{"compound": "Ca₂Pd₃AgSb₄", "space_group": "C222", "system": "cobalt atom occupying a palladium lattice site (5-fold site), 1 in 9", "method": "HSE06 hybrid DFT", "substitution energy [eV]": 1.62}
{"compound": "Rb₂LiCdF₆", "space_group": "Fm3̄m", "system": "potassium atom occupying a lithium lattice site, 1 in 4", "method": "MACE-MPA-0 (machine-learned potential)", "substitution energy [eV]": 0.70}
{"compound": "Sc4RuAg3", "space_group": "P4/mmm", "system": "neutral Ag vacancy (next to 5 Ag, 1 Ru and 8 Sc), 32-atom cell, from the pure elements", "method": "SevenNet-0 (machine-learned potential)", "formation energy [eV]": 1.06}
{"compound": "Zn₃SbI₃", "space_group": "Pm", "system": "neutral zinc self-interstitial, 28-atom cell", "method": "DFT (PBEsol)", "largest shift of a host atom [Å]": 1.249}
{"compound": "TaSiTe", "space_group": "P4/nmm", "system": "2D sheet, 3 layers", "method": "rVV10", "cleavage energy [J/m²]": 0.53}
{"compound": "CsCl-type nickel monoaluminide", "system": "rhodium atom occupying a nickel lattice site, 1 in 16", "method": "r2SCAN meta-GGA", "substitution energy [eV]": -0.79}
{"compound": "Ag₈Cu", "system": "slab model of the (100) surface, about 9 Å thick ({731} on the underlying cubic axes), with Zn for the outermost Ag", "method": "WC", "work function [eV]": 3.88}
{"compound": "NaPdTl₂F₆", "space_group": "I4/mmm", "system": "neutral fluorine self-interstitial, 30-atom cell, from the pure elements", "method": "rev-vdW-DF2", "remark": "doubtful: it includes the strain energy of another functional's geometry", "formation energy [eV]": -0.38}
{"compound": "silicon carbide (SiC)", "space_group": "Cm", "system": "(010) surface, 7.4 Å film", "method": "DFT (PBEsol)", "work function [eV]": 4.99, "measured": "SiC (hexagonal (listed as wurtzite), P63mc): work function = 4.4 eV"}
{"compound": "Mg4ZnCdO6", "space_group": "Pm", "method": "DFT (PBEsol)", "mean distance from Zn to its 6 nearest neighbours [Å]": 2.126, "mean distance from Cd to its 6 nearest neighbours [Å]": 2.270}
{"compound": "BaGa₄", "space_group": "I4/mmm", "system": "lead atom occupying a gallium lattice site (4-fold site), 1 in 20", "method": "r2SCAN meta-GGA", "density of states within about 0.4 eV of the Fermi level [states/eV per atom]": 0.245}
{"compound": "SrCaMgP₂", "space_group": "Cmc2₁", "method": "TASK", "hole mass (harmonic mean over directions) [m_e]": 0.639}
{"compound": "CrAl₃", "system": "slab model of the (0001) surface, about 9 Å thick, with Zn for the outermost Al", "method": "MS0", "density of states within about 0.2 eV of the Fermi level [states/eV per atom]": 0.363, "spin polarisation near the Fermi level [%]": 14.13, "largest spin moment on one atom [μB]": 3.806}
{"compound": "Mg₂Zn₂Al", "space_group": "P4/mbm", "system": "(100) surface, 13.2 Å film", "method": "DFT-LDA", "density of states within about 0.2 eV of the Fermi level [states/eV per atom]": 0.431}
{"compound": "rutile magnesium fluoride", "space_group": "P4₂/mnm", "system": "(110) surface, 13.1 Å film", "method": "AM05", "theoretical band gap [eV]": 5.76, "measured": "bulk MgF2 (P42/mnm): band gap = 12.0 eV"}
{"compound": "CaPt₂AlGe", "space_group": "P4/nmm", "method": "PET-OMat-S (machine-learned potential)", "bulk modulus [GPa]": 105}
{"compound": "La2AsSb", "space_group": "P63/mmc", "system": "neutral Sb vacancy, 32-atom cell", "method": "rev-vdW-DF2", "density of states within about 0.4 eV of the Fermi level [states/eV per atom]": 0.423}
{"compound": "BaCaIrGa", "space_group": "R3m", "system": "neutral antisite gallium on the iridium sublattice, 28-atom cell, from the pure elements", "method": "r2SCAN meta-GGA", "formation energy [eV]": 0.37}
{"compound": "RbZnInAs₂", "space_group": "C2/m", "system": "(100) surface, 6.7 Å film", "method": "DFT (PBEsol)", "electron affinity [eV]": 3.28}
{"compound": "AgInTiS₃", "system": "slab model of the (010) surface, about 8 Å thick (on the ordered crystal's own axes), with Tl for the outermost In", "method": "DFT-LDA", "density of states within about 0.2 eV of the Fermi level [states/eV per atom]": 0.171}
{"compound": "Mn₂Ni₄Zn₃", "space_group": "C2/m", "method": "HSE06 hybrid DFT", "magnetic moment [μB per atom]": 1.06}
{"compound": "BaSrCdAs₂", "space_group": "Cmc2₁", "system": "(110) surface, 8.7 Å film", "method": "PBEsol+D3(BJ)", "ionization energy [eV]": 2.44}
{"compound": "Pt2ZnGe2", "space_group": "P-3m1", "method": "PET-OMAD-S (machine-learned potential)", "remark": "without LO-TO splitting", "highest zone-center phonon [cm⁻¹]": 218}
{"compound": "MgMn2Rh3", "space_group": "P4/mmm", "system": "neutral Rh vacancy (14-fold site), 24-atom cell", "method": "r2SCAN meta-GGA", "density of states within about 0.4 eV of the Fermi level [states/eV per atom]": 0.761, "spin polarisation near the Fermi level [%]": 45.66, "net spin moment of the cell [μB]": 34.54, "largest spin moment on one atom [μB]": 3.948}
{"compound": "La₄AsTe₇", "space_group": "P4̄m2", "method": "HSE03", "remark": "doubtful", "density of states within about 0.4 eV of the Fermi level [states/eV per atom]": 0.181}
{"compound": "LuHCl", "system": "oxygen atom occupying a hydrogen lattice site in a sheet, 1 in 8", "method": "r2SCAN meta-GGA", "remark": "doubtful", "work function [eV]": 3.67}
{"compound": "YAlGeO₅", "space_group": "Pbam", "system": "zinc atom occupying an aluminum lattice site, 1 in 4", "method": "PBEsol+SOC", "net spin moment of the cell [μB]": 1, "largest spin moment on one atom [μB]": 0.237, "largest orbital moment on one atom, in size [μB]": 0.006}
{"compound": "ZrTaSnSe₆", "space_group": "Cm", "system": "2D sheet, 1 layer", "method": "r2SCAN+D3(BJ)", "density of states within about 0.2 eV of the Fermi level [states/eV per atom]": 0.245}
{"compound": "MgScAu", "space_group": "P-62m", "system": "Zn substituting for Au (next to 3 Mg and 6 Sc), 1 in 9", "method": "r2SCAN-L", "density of states within about 0.4 eV of the Fermi level [states/eV per atom]": 0.808}
{"compound": "L12-ordered AgCu₃", "system": "(111) surface, 8.6 Å film", "method": "DFT-LDA", "remark": "doubtful: it includes the strain energy of another functional's geometry", "surface energy [J/m²]": 1.49}
{"compound": "TiCoPdGa", "space_group": "I-4m2", "system": "Zn substituting for Ga, 1 in 8", "method": "BEEF-vdW", "density of states within about 0.4 eV of the Fermi level [states/eV per atom]": 0.559}
{"compound": "CuMn₂S₄", "space_group": "Fd3̄m", "system": "nitrogen atom occupying a sulfur lattice site, 6.25% N", "method": "r2SCAN meta-GGA", "density of states within about 0.4 eV of the Fermi level [states/eV per atom]": 0.326, "spin polarisation near the Fermi level [%]": 78.54, "net spin moment of the cell [μB]": 26.96, "largest spin moment on one atom [μB]": 3.128}